* MgF₂ (110) surface, top Mg atom (originally bonded to 5 F) carrying 1 NMe3, 1.58 nm² cell: r²SCAN+rVV10 Bader atomic charge of Mg 1.78 e, Q_Bader(ligands, total) 0.04 e, Mg atom outward displacement 0.27 angstrom, shortest surface bond of the Mg atom 1.99 angstrom, number of remaining Mg–surface bonds 5